Computed values

At the r²SCAN+SOC level, Sr₂AlSiP (P2₁/m, no. 11) (remark: The undoped crystal's own electrons and holes change the coefficient by 10 μV/K or more up to 10¹⁸ per cm³ at 600 K and up to 10¹⁹ at 900 K, and the second set's often at heavier doping and lower temperature too. Those values hang on the gap, and on giving electrons and holes the same relaxation time. r2SCAN usually makes a gap too narrow. HSE06 gives these bands a gap of 0.73 eV) shows a Seebeck coefficient α without doping (third most conductive axis, T = 300 K) of -18 μV K⁻¹.
According to r²SCAN+SOC, BeP₂ (P4₁2₁2, no. 92) has a Seebeck tensor component S_aa at 900 K without doping of -68 μV K⁻¹.
According to r²SCAN+SOC, Sn₄SeS₃ (Pm, no. 6) (remark: The undoped crystal's own electrons and holes change the coefficient by 10 μV/K or more up to 10¹⁸ per cm³ at 900 K, and the second set's often at heavier doping and lower temperature too. Those values hang on the gap, and on giving electrons and holes the same relaxation time. r2SCAN usually makes a gap too narrow. HSE06 gives these bands a gap of 0.99 eV) has a thermopower S (undoped, best-conducting direction, 600 K) of -13 μV K⁻¹.
According to r²SCAN+SOC, Ca₂GaGeP (P2₁/m, no. 11) (remark: The undoped crystal's own electrons and holes change the coefficient by 10 μV/K or more up to 10¹⁹ per cm³ at 300 K, up to 10¹⁹ at 600 K and up to 10²⁰ at 900 K, and the second set's often at heavier doping and lower temperature too. Those values hang on the gap, and on giving electrons and holes the same relaxation time. r2SCAN usually makes a gap too narrow. HSE06 gives these bands a gap of 0.34 eV) has a Seebeck coefficient α without doping (third most conductive axis, T = 300 K) of -10 μV K⁻¹.
According to HSE06+SOC, BaIn₂As₂ (P2/m, no. 10) has a Seebeck coefficient α without doping (third most conductive axis, T = 300 K) of -707 μV K⁻¹.
At the r²SCAN+SOC level, SbAsTeSe2 (R3m) (remark: The undoped crystal's own electrons and holes change the coefficient by 10 μV/K or more up to 10¹⁹ per cm³ at 600 K and up to 10²⁰ at 900 K, and the second set's often at heavier doping and lower temperature too. Those values hang on the gap, and on giving electrons and holes the same relaxation time. r2SCAN usually makes a gap too narrow. HSE06 gives these bands a gap of 0.32 eV) shows an intrinsic Seebeck coefficient at 600 K of -15 μV K⁻¹ and an intrinsic Seebeck coefficient at 900 K of -7 μV K⁻¹.
At the r²SCAN+SOC level, CdGa₄As₄Se (R3m, no. 160) (remark: The undoped crystal's own electrons and holes change the coefficient by 10 μV/K or more up to 10¹⁸ per cm³ at 900 K, and the second set's often at heavier doping and lower temperature too. Those values hang on the gap, and on giving electrons and holes the same relaxation time. r2SCAN usually makes a gap too narrow. HSE06 gives these bands a gap of 1.04 eV) shows a Seebeck tensor component S_aa at room temperature without doping of -714 μV K⁻¹ and an intrinsic Seebeck coefficient along the c axis at room temperature of -1083 μV K⁻¹.
According to r²SCAN+SOC, CaAu2SnSe4 (I222) has an intrinsic Seebeck coefficient along the b axis at 600 K of -8 μV K⁻¹.
At the r²SCAN+SOC level, LaCuOSe (P4/nmm, no. 129) shows an intrinsic Seebeck coefficient along the c axis at 900 K of -284 μV K⁻¹.
According to r²SCAN+SOC, ScAlCO (R3̄m, no. 166) (remark: The undoped crystal's own electrons and holes change the coefficient by 10 μV/K or more up to 10¹⁸ per cm³ at 600 K and up to 10¹⁹ at 900 K, and the second set's often at heavier doping and lower temperature too. Those values hang on the gap, and on giving electrons and holes the same relaxation time. r2SCAN usually makes a gap too narrow. HSE06 gives these bands a gap of 1.18 eV) has a Seebeck tensor component S_aa at room temperature without doping of -13 μV K⁻¹, a Seebeck tensor component S_aa at 600 K without doping of -4 μV K⁻¹ and a Seebeck tensor component S_aa at 900 K without doping of 1 μV K⁻¹.
At the HSE06+SOC level, MgP₂ (Cmce, no. 64) shows an intrinsic Seebeck coefficient at 600 K of -554 μV K⁻¹.
According to HSE, low-temperature Ru₂Ge₃ has a Seebeck tensor component S_aa at 600 K without doping of 579 μV K⁻¹, a Seebeck tensor component S_aa at 900 K without doping of 386 μV K⁻¹, an intrinsic Seebeck coefficient along the b axis at 600 K of 740 μV K⁻¹, an intrinsic Seebeck coefficient along the b axis at 900 K of 499 μV K⁻¹, an intrinsic Seebeck coefficient along the c axis at 600 K of 203 μV K⁻¹ and an intrinsic Seebeck coefficient along the c axis at 900 K of 125 μV K⁻¹.
According to r²SCAN+SOC, Sc₂S₃ (C2/c, no. 15) has a thermopower S (undoped, best-conducting direction, 600 K) of -273 μV K⁻¹ and a Seebeck coefficient α without doping (third most conductive axis, T = 600 K) of -62 μV K⁻¹.
According to HSE06+SOC, Ru₄Al₃B₂ (P4/mmm, no. 123) has a Seebeck tensor component S_aa at room temperature without doping of -1 μV K⁻¹, a Seebeck tensor component S_aa at 600 K without doping of 1 μV K⁻¹, a Seebeck tensor component S_aa at 900 K without doping of 6 μV K⁻¹, an intrinsic Seebeck coefficient along the c axis at room temperature of 0 μV K⁻¹, an intrinsic Seebeck coefficient along the c axis at 600 K of 0 μV K⁻¹ and an intrinsic Seebeck coefficient along the c axis at 900 K of 1 μV K⁻¹.
At the HSE06+SOC level, MgHg₄S₅ (I4̄m2, no. 119) shows an intrinsic Seebeck coefficient at 600 K of -612 μV K⁻¹ and an intrinsic Seebeck coefficient at 900 K of -405 μV K⁻¹.
According to r²SCAN+SOC, Zr₂NiRuSb₂ (I4̄2d, no. 122) (remark: The undoped crystal's own electrons and holes change the coefficient by 10 μV/K or more up to 10¹⁸ per cm³ at 600 K and up to 10¹⁹ at 900 K, and the second set's often at heavier doping and lower temperature too. Those values, of which some even have their sign reversed, hang on the gap, and on giving electrons and holes the same relaxation time. HSE06 gives these bands a gap of 0.83 eV) has an intrinsic Seebeck coefficient at room temperature of 3 μV K⁻¹.
According to r²SCAN+SOC, Ta₂PtSe₇ (C2/m, no. 12) (remark: The undoped crystal's own electrons and holes change the coefficient by 10 μV/K or more up to 10²⁰ per cm³ at 300 K, up to 10²¹ at 600 K and up to 10²¹ at 900 K, and the second set's often at heavier doping and lower temperature too. Those values, of which some even have their sign reversed, hang on the overlap, and on giving electrons and holes the same relaxation time. r2SCAN can close a real gap) has a Seebeck coefficient α without doping (third most conductive axis, T = 300 K) of 4 μV K⁻¹ and a Seebeck coefficient α without doping (third most conductive axis, T = 600 K) of 14 μV K⁻¹.
According to HSE06+SOC, Ni₂Sc₂O₇ (Fd3̄m, no. 227) has an intrinsic Seebeck coefficient at 900 K of -275 μV K⁻¹.
At the HSE06+SOC level, Ba₂AlTe₄ (P2₁/m, no. 11) shows an intrinsic Seebeck coefficient at 600 K of 0 μV K⁻¹.
According to r²SCAN+SOC, Sr₅Bi₂OS (P4/mmm, no. 123) (remark: The undoped crystal's own electrons and holes change the coefficient by 10 μV/K or more up to 10¹⁸ per cm³ at 900 K, and the second set's often at heavier doping and lower temperature too. Those values hang on the gap, and on giving electrons and holes the same relaxation time. r2SCAN usually makes a gap too narrow. HSE06 gives these bands a gap of 0.90 eV) has a Seebeck tensor component S_aa at room temperature without doping of 294 μV K⁻¹ and an intrinsic Seebeck coefficient along the c axis at room temperature of -463 μV K⁻¹.
According to r²SCAN+SOC, BaCaSn (Pnma) (remark: The undoped crystal's own electrons and holes change the coefficient by 10 μV/K or more up to 10¹⁹ per cm³ at 600 K and up to 10²⁰ at 900 K, and the second set's often at heavier doping and lower temperature too. Those values, of which some even have their sign reversed, hang on the gap, and on giving electrons and holes the same relaxation time. r2SCAN usually makes a gap too narrow. HSE06 gives these bands a gap of 0.57 eV) has a Seebeck tensor component S_aa at 900 K without doping of -12 μV K⁻¹.
According to HSE06+SOC, Sc₂Se₃ (C2/m, no. 12) has an intrinsic Seebeck coefficient at 600 K of -98 μV K⁻¹.
At the HSE06+SOC level, YCuSnSe₂S (Cmcm, no. 63) shows a Seebeck tensor component S_aa at 900 K without doping of -383 μV K⁻¹, an intrinsic Seebeck coefficient along the b axis at 900 K of -132 μV K⁻¹ and an intrinsic Seebeck coefficient along the c axis at 900 K of -522 μV K⁻¹.
At the r²SCAN+SOC level, TiSe5 (Cmcm) (remark: The undoped crystal's own electrons and holes change the coefficient by 10 μV/K or more up to 10¹⁹ per cm³ at 300 K, up to 10¹⁹ at 600 K and up to 10²⁰ at 900 K, and the second set's often at heavier doping and lower temperature too. Those values, of which some even have their sign reversed, hang on the gap, and on giving electrons and holes the same relaxation time. r2SCAN usually makes a gap too narrow) shows an intrinsic Seebeck coefficient at 900 K of -1 μV K⁻¹.